First-principles data

| Compound | Space group | System | Theory | S–Si separation averaged over 3 neighbours of the defect's sulfur atom (64-site supercell, single-k-point sampling) [Å] |
|---|---|---|---|---|
| diamond cubic silicon | Fd-3m, no. 227 | S substitutional paired with a Te substitutional (S(Si)–Te(Si)), charge state +2, C_3v symmetry | RPBE at r²SCAN's lattice | 2.295 |